Compound & Space group & Functional & Shortest wavelength generated by phase-matched frequency doubling [nm] & Birefringence at a wavelength of 1064 nm & Walk-off angle along the optimal phase-matching direction at 1064 nm [deg] \\
\hline
hafnium oxide (HfO$_{2}$) & Pca2$_{1}$ & crystal optics for second-harmonic generation (r²SCAN's bands, shifted to HSE06's gap) & 435 & 0.046 & 1.0 \\